Y8NiCu2 intermetallic in C2/m, #12; r2SCAN meta-GGA; elastic constant (C11): 77.8 GPa; elastic constant (C12): 33.5 GPa; elastic constant (C13): 44.4 GPa; elastic constant (C22): 88.2 GPa; elastic constant (C23): 36.2 GPa; elastic constant (C33): 83.0 GPa
ZrMnRuRh intermetallic in F-43m, #216; r2SCAN meta-GGA; elastic constant (C11): 272 GPa; elastic constant (C12): 139 GPa; elastic constant (C44): 75.6 GPa